crystal, space group, functional, enthalpy of formation [eV atom⁻¹]
K5AuBr4, "C2/m, monoclinic", r2SCAN+rVV10, -1.61